Formula; Case; Method; Spin density integrated over the atom's Voronoi cell [electrons]
Si; Fe_{i}–H_{i} center, charge 0, spin 3/2, about Cs symmetry, nucleus: Si with 1 H at 1.58 Å, 3 Si at 2.32 to 2.39 Å and 1 Fe at 2.39 Å, 2.39 Å from the atom with the most spin; r2SCAN on HSE06 geometries; 0.035